Calculated properties

r2SCAN+rVV10//rev-vdW-DF2 predicts that oxygen transfer to the surface (HCHO* → CH2* + O*) on Si-terminated CoSi2(111) with an initial Si adatom density of 16.1 nm⁻² (1.12 nm² cell) (remark: the same calculation in rev-vdW-DF2 missed its lab check on clean surfaces' barriers) has a reaction barrier measured from the adsorbed reactant of 1.28 eV, a reverse reaction barrier with respect to separately adsorbed products of 1.05 eV, a TS energy vs. gas-phase reactant of -0.49 eV and a difference in gas-referenced transition-state energy between the covered and clean surfaces (covered − clean) of 0.46 eV. RPBE//rev-vdW-DF2 predicts that cleavage of chlorine from surface-bound SiCl2N(CH3)2, with SiClN(CH3)2 and Cl both staying adsorbed, on NiSi2(111) terminated by silicon has a reaction barrier measured from the adsorbed reactant of 0.89 eV. r2SCAN+rVV10//rev-vdW-DF2 gives SiBr4* dissociation to SiBr3* + Br* over Si-terminated TiSi(210) (lattice constants b < c < a) (remark: the same calculation in rev-vdW-DF2 missed its lab check; the saddle is mainly another motion than the bond's breaking) a reaction barrier measured from the adsorbed reactant of 0.20 eV and a TS energy vs. gas-phase reactant of -0.56 eV. rev-vdW-DF2 gives cyclo[CH2CH2CH2CHCH]* + * → cyclo[CH2CH2CHCHCH]* + H* over Rh(111) (remark: this method missed its lab check) a reaction barrier measured from the adsorbed reactant of 0.42 eV and a TS energy vs. gas-phase reactant of -1.04 eV. rev-vdW-DF2 gives the reaction Ir(acac)* → Ir* + acac* on Al/Ir-terminated IrAl(110) (acac: acetylacetonate) (remark: this method missed its lab check; the saddle is mainly another motion than the bond's breaking) a reaction barrier measured from the adsorbed reactant of 1.07 eV. r2SCAN+rVV10//rev-vdW-DF2 predicts that the reaction CO2* → CO* + O* on Al/Ni-terminated NiAl(110) precovered with 4.3 CO per nm² (0.94 nm² cell) (remark: the same calculation in rev-vdW-DF2 missed its lab check on clean surfaces' barriers; the saddle is mainly another motion than the bond's breaking) has a reaction barrier measured from the adsorbed reactant of 0.52 eV, a reverse reaction barrier with respect to separately adsorbed products of 1.54 eV and a difference in gas-referenced transition-state energy between the covered and clean surfaces (covered − clean) of -0.24 eV. optB88-vdW//rev-vdW-DF2 predicts that decomposition of adsorbed SiBr2CH3 to adsorbed CH3 and adsorbed SiBr2 on the Mo(110) surface (remark: the same calculation in rev-vdW-DF2 missed its lab check; the path may rise further; only an estimate, as no saddle converged; further bonds break past the saddle) has a reaction barrier measured from the adsorbed reactant of 0.15 eV. r2SCAN+rVV10//rev-vdW-DF2 gives the reaction CHCHCC(C)O* → CCHCC(C)O* + H* on Ir(211) (remark: the same calculation in rev-vdW-DF2 missed its lab check) a reaction barrier measured from the adsorbed reactant of 0.81 eV. RPBE//rev-vdW-DF2 predicts that the dissociation of SiI2N(C(CH3)(NCH(CH3)2))(CH(CH3)2)* into iPr-amd* and SiI2* on Ni-terminated δ-Ni2Si(100) (b < a < c setting) (iPr-amd: N,N'-diisopropylacetamidinate) has a reaction barrier measured from the adsorbed reactant of 0.43 eV. r2SCAN+rVV10//rev-vdW-DF2 predicts that the reaction AlH2F* → AlHF* + H* on Al-terminated γ-TiAl(110) (remark: the same calculation in rev-vdW-DF2 missed its lab check; a bond is so stretched that an adsorbate may be little more than its pieces; the slab's lower magnetic state isn't used) has a reaction barrier measured from the adsorbed reactant of 0.16 eV. RPBE//rev-vdW-DF2 gives SiHF3* → SiF3* + H* on the Ni/Si-terminated NiSi(010) surface (lattice parameters b < a < c) (remark: the reactant is unbound in this method, so this means little) a reaction barrier measured from the adsorbed reactant of 0.01 eV. r2SCAN+rVV10//rev-vdW-DF2 predicts that the reaction Ru(PhEt)(chd)* → Ru(chd)* + PhEt* on Ru(0001) precovered with 5.0 H per nm² (1.59 nm² cell, PhEt: ethylbenzene, chd: 1,3-cyclohexadiene) (remark: the same calculation in rev-vdW-DF2 missed its lab check on clean surfaces' barriers; the search may have missed a lower arrangement of the layer; the path may rise further; only an estimate, as no saddle converged) has a reaction barrier measured from the adsorbed reactant of 1.04 eV. r2SCAN+rVV10//rev-vdW-DF2 gives CHCHO* dissociation to CHCO* + H* at the (110) surface of tungsten (remark: the same calculation in rev-vdW-DF2 missed its lab check) a reaction barrier measured from the adsorbed reactant of 0.61 eV. rev-vdW-DF2 gives Ti(C2H4)Br3(ads) → TiBr3(ads) + C2H4(ads) on Al3Ti(110) with Al termination (remark: this method missed its lab check) a reaction barrier measured from the adsorbed reactant of 0.53 eV. rev-vdW-DF2 gives the reaction Mo(CH3NCH2)(N(CH3)2)3* → Mo(N(CH3)2)3* + CH3NCH2* on Mo/N-terminated β-Mo2N(001) (remark: this method missed its lab check) a reaction barrier measured from the adsorbed reactant of 0.49 eV. rev-vdW-DF2 gives dissociation of adsorbed CH2NH2 into CHNH2* and H* on Si-terminated t-MoSi2(112) (tetragonal) (remark: this method missed its lab check) a reaction barrier measured from the adsorbed reactant of 1.43 eV. rev-vdW-DF2 gives the reaction AlH(acac)* → Al(acac)* + H* on Al-terminated θ-CuAl2(001) (acac: acetylacetonate) (remark: this method missed its lab check; the surface itself rearranges) a reaction barrier measured from the adsorbed reactant of 0.99 eV. r2SCAN+rVV10//rev-vdW-DF2 gives the reaction TiCl* → Ti* + Cl* on Si-terminated C54-TiSi2(111) precovered with 8.8 Si per nm² (1.36 nm² cell) (remark: the same calculation in rev-vdW-DF2 missed its lab check on clean surfaces' barriers) a reaction barrier measured from the adsorbed reactant of 1.07 eV, a reverse reaction barrier with respect to separately adsorbed products of 0.27 eV and a difference in gas-referenced transition-state energy between the covered and clean surfaces (covered − clean) of -0.38 eV. rev-vdW-DF2 predicts that cleavage of hydrogen from surface-bound MoO(OH), with MoO2 and H both staying adsorbed, on Mo3Si(110) terminated by silicon (remark: this method missed its lab check) has a reaction barrier measured from the adsorbed reactant of 0.92 eV. r2SCAN+rVV10//rev-vdW-DF2 gives the reaction SiH2SiH2* → 2 SiH2* on Co/Si-terminated CoSi(100) precovered with 12.8 Si per nm² (1.17 nm² cell) (remark: the same calculation in rev-vdW-DF2 missed its lab check on clean surfaces' barriers; the surface itself rearranges; the slab's lower magnetic state isn't used) a reaction barrier measured from the adsorbed reactant of 1.17 eV. optB88-vdW//rev-vdW-DF2 predicts that CHOH* dissociation to HCO* + H* at the (111) surface of copper (remark: the same calculation in rev-vdW-DF2 missed its lab check) has a reaction barrier measured from the adsorbed reactant of 0.66 eV. optB88-vdW//rev-vdW-DF2 gives cleavage of hydrogen from surface-bound SiHBr2, with SiBr2 and H both staying adsorbed, on TaSi2(10-12) terminated by silicon (remark: the same calculation in rev-vdW-DF2 missed its lab check) a reaction barrier measured from the adsorbed reactant of 0.20 eV. RPBE//rev-vdW-DF2 gives the formation of AlH2* and Me-amd* from AlH2(Me-amd)* on the RhAl(110) surface terminated by aluminum and rhodium (Me-amd: N,N'-dimethylacetamidinate) (remark: only an estimate, as no saddle converged; further bonds break past the saddle) a reaction barrier measured from the adsorbed reactant of 2.08 eV and a TS energy vs. gas-phase reactant of -0.46 eV. RPBE//rev-vdW-DF2 predicts that the CH2C(CH2)C(CH2)CH2_ads → CH2C(CH)C(CH2)CH2_ads + H_ads step on the Ru/Si-terminated surface of CsCl-type RuSi(110) has a reaction barrier measured from the adsorbed reactant of 1.11 eV.